We ran r2SCAN meta-GGA on an O atom (bonded to 3 In at 2.05 to 2.19 Å) in InGaZnO$_{4}$ (amorphous) (defect-free, quenched sample 4) (remark: such values missed their lab check; a learned potential made the glass) and found that its quadrupole coupling C_Q of ¹⁷O is 5.06 MHz and its field-gradient asymmetry η is 0.69.